Calculated properties

1. orthorhombic ordered Si0.25Ge0.75O2 (No. 18): PET-OMat-S (machine-learned potential) excess enthalpy over a mechanical mixture of P212121 SiO2 and P212121 GeO2 10.12 meV/atom